Computed values

Crystal	Case	Method	Result
gaseous Ta(NMe2)⁻	quartet, anion of: (dimethylamido)tantalum	ωB97X-D3(BJ)	Ta-N distance 2.010 Å
gaseous Ta(NtBu)	name: (tert-butylimido)tantalum	ωB97X-D3(BJ)	Ta-N distance 1.728 Å
gaseous Ta(NtBu)(OH)3	name: (tert-butylimido)trihydroxotantalum	ωB97X-D3(BJ)	Ta-N distance 1.762 Å; Ta-O distance (center to ligand) 1.922 Å; N-Ta-O angle 109 degrees; smallest O-Ta-O angle 109 degrees; largest O-Ta-O angle 110 degrees
gaseous Ta(NtBu)(OH)⁺	doublet, cation of: (tert-butylimido)(hydroxo)tantalum	ωB97X-D3(BJ)	Ta-N distance 1.717 Å; Ta-O distance 1.836 Å; N-Ta-O angle 107 degrees
transition state of the gas-phase silylation Ta((CH3)3CN)(N(CH3)2)3 + SiH4 → Ta((CH3)3CN)(N(CH3)2)2(SiH3) + HN(CH3)2	on the singlet potential energy surface	ωB97X-D3(BJ)	Ta-N distance (breaking bond) 2.13 Å; Ta-N Mayer bond order (breaking bond) 0.64; H-Si distance (breaking bond) 1.96 Å; H-Si Mayer bond order (breaking bond) 0.61; Ta-Si distance (forming bond) 3.96 Å; Ta-Si Mayer bond order (forming bond) 0.17
gaseous Ta(NMe2)2⁻	triplet, anion of: bis(dimethylamido)tantalum	ωB97X-D3(BJ)	Ta-N distance (center to ligand) 2.030 Å; N-Ta-N angle 145 degrees